At the r2SCAN with semicore states level, an O atom (bonded to 1 In and 2 Ga at 1.86 to 2.11 Å) in amorphous InGaZnO4 cooled from the melt at 3 K/ps (defect-free, melt-quenched sample 3) (remark: such values missed their lab check; a learned potential made the glass) shows a quadrupole coupling C_Q of ¹⁷O of 4.86 MHz. At the r2SCAN meta-GGA level, an O atom (bonded to 1 In and 2 Zn; to 1 In, 1 Ga and 2 Zn without the defect; 3.22 Å from the defect) at interstitial H (charge -1; as a hydroxyl; nearest metals Zn at 2.3 Å, Ga at 2.5 Å, Zn at 2.6 Å, In at 2.8 Å and Zn at 2.9 Å) in amorphous indium gallium zinc oxide with an atomic ratio of In:Ga:Zn = 4:2:3 (remark: such values missed their lab check; a learned potential made the glass; it may ionize in a larger cell; metals trap two of the electrons, and in HSE06 such forms are almost never as stable as charge +1; includes a lasting rearrangement of the glass) shows a quadrupole coupling C_Q of ¹⁷O of 4.63 MHz and a field-gradient asymmetry η of 0.55.